Within RPBE//rev-vdW-DF2, the reaction H2* → 2 H* on Al-terminated RuAl(100) precovered with 3.7 N(CH3)2 per nm² (simulation cell of 1.07 nm² in the surface plane) (remark: not checked against measurements; the layer rearranges into a lower form than its reference; the layer has a lower arrangement that the search missed) is found to have a reaction energy with each species adsorbed separately of -0.14 eV.
The etch step Cl(g) → Cl (on the site's own Si), with the surface's Si-Si and Si-Si (the named bond) parted, and Si-Cl formed (the first reaction of Cl• near the Si-Si back bond of (*Si)2SiCl2; once the site has reacted with 1 Cl2) on Si(111) with a full layer of Cl, one on each top Si atom (lateral cell area of 1.15 nm²) was studied in RPBE//r²SCAN+rVV10 (remark: not checked against measurements; an adsorbed atom starts beneath the surface; includes the strain of a crowded layer; its electronic state is in doubt; without the halogen atom's spin-orbit coupling), where its reaction energy from the separated reactants to the product equals -2.88 eV.
Within rev-vdW-DF2//r²SCAN+rVV10, the etch step (*P)2(*PH)GaBr → the surface without it + GaBr(g) (GaBr leaving; once the site has reacted with 1 HBr) on bare GaP(110) (1.25 nm² cell) (remark: not checked against measurements) is found to have a ΔE_rxn (to separated products) of 2.55 eV and a desorption energy of the volatile product of 1.01 eV.
The etch step (*O)3SiF + HCl(g) → (*O)2SiClF + *OH (HCl breaking the Si-O back bond) on NH2-terminated α-cristobalite SiO2(101) at 4.9 NH2 nm⁻² (periodic slab with a lateral area of 1.63 nm²) was studied in RPBE//r²SCAN+rVV10 (remark: not checked against measurements; the surface is metastable, as it has a lower form), where its reaction energy from separated reactants to product equals 1.10 eV and its E(product) − E(separated reactants) at the best site found equals 0.53 eV.